Computed values

r2SCAN meta-GGA run on orthorhombic Ba2CuO3 [Immm], +1.5% biaxial strain in the (001) plane finished: volume = 17.3 Å³/atom
HSE06+D3 run on orthorhombic carbon disulfide [Cmce], at 1.5 GPa finished: volume = 23.8 Å³/atom